- HfO2 (hafnia) in P-3m1, No. 164, freestanding sheet, layer count 1: PBE+D3(BJ) ionization potential 7.90 eV